Simulation summary

In2Au3Sn2 (C2/m, no. 12) / PBE / volume: 24.3 Å³/atom